First-principles data

DD-PBE0 on HSE06 geometries gives S_N–Ga_Al in AlN (charge 0, spin 1/2, about Cs symmetry, nucleus: Al with 4 N at 1.89 to 1.92 Å, 2.64 Å from the atom with the most spin, mean of 2 alike) (remark: the isotropic part lacks core polarization) a ²⁷Al isotropic hyperfine coupling constant of -2.66 MHz and a ²⁷Al dipolar hyperfine coupling b (A∥ = a_iso + 2b) of 6.14 MHz.